Computed values

* Be-alloyed rock-salt MgO containing 2 Be in place of Mg per 16 formula units, (001) layer, ε$_{biaxial}$ = -1%, one quasi-random configuration, SG P1, pseudocubic setting with a ≤ b: r2SCAN+rVV10 (remark: not checked against measurements; includes local shifts around the defects) site-averaged Mg polar displacement δ$_a$ 0.023 angstrom, polar displacement parallel to b averaged over magnesium sites 0.009 angstrom, polar displacement parallel to c averaged over magnesium sites 0.029 angstrom, ionic polarisation using formal charges 19.4 μC cm⁻²